Formula & Symmetry & System & Functional & Work function Φ [eV] \\
\hline
(010) orthorhombic In4 K1 Ni1 surface & No. 63 & spin-restricted & r2SCAN & 3.7 \\